Compound & Space group & Theory & Result \\
\hline
monoclinic C3H10Br3HgN & P21/c, monoclinic & r2SCAN+rVV10 shifted to the HSE06 gap & long-wavelength refractive index 1.79; optical permittivity ε_opt 3.20; refractive index at 589 nm 1.84; Δn(λ → ∞) 0.124; birefringence at 589 nm 0.157; Abbe no. 19 \\
Nb2InC & R3m & r2SCAN & distance between the nearest niobium and carbon atoms 2.19 Å; distance between the nearest niobium and indium atoms 3.03 Å \\